First-principles data

bare Ru(0001), reaction [C4H9S]* + Ta(NMe2)5 → NMe2* + [C4H9S]Ta(NMe2)4 (Ta(NMe2)5 = pentakis(dimethylamido)tantalum) at a full inhibitor layer of butanethiol (bound by BuSH → C4H9S* + ½ H2; 5.7 per nm²), less one molecule per cell,, 1.57 nm² cell, gas at 10 Pa | transition-state theory on r2SCAN+rVV10 (remark: not checked against measurements; a structure isn't fully relaxed; an inhibitor lifts off the surface, over an unknown barrier; from a constrained structure, not a true saddle; the final products' energy is unknown; with estimated vibrations) | log10 of the net turnover frequency in s⁻¹ at 150 °C, neglecting competing reactions: -74.1 | log10 of the net turnover frequency in s⁻¹ at 250 °C, neglecting competing reactions: -61.2 | log10 of the net turnover frequency in s⁻¹ at 350 °C, neglecting competing reactions: -52.5
densified amorphous SiO2, one NH3 molecule, at one cell's lowest site, centred 2.89 Å from the nearest atom of the undisturbed glass, closest contact H to O 2.24 Å | r2SCAN on r2SCAN+rVV10 geometries (remark: not checked against measurements; the glass is a bond-switching model) | incorporation energy E_inc (free-gas reference, negative means bound): -0.34 eV
CH2CCHCCH* + O* → CHCCHCCH* + OH* on Mo(110) | harmonic transition-state theory on optB88-vdW//rev-vdW-DF2 (remark: the same calculation in rev-vdW-DF2 missed its lab check on barriers) | base-10 logarithm of the per-site forward rate constant in s⁻¹ at 200 °C and unit coverages: -0.4 | base-10 logarithm of the per-site forward rate constant in s⁻¹ at 300 °C and unit coverages: 2.0 | base-10 logarithm of the per-site forward rate constant in s⁻¹ at 400 °C and unit coverages: 3.7 | log10 of the site-normalized backward rate constant in s⁻¹ at unit coverages, 300 °C: 5.8
the reaction CH3CO* → CH2CO* + H* on W(110) | RPBE//rev-vdW-DF2 (remark: not checked against measurements) | reaction energy E_rxn, non-interacting separate adsorbates: -0.14 eV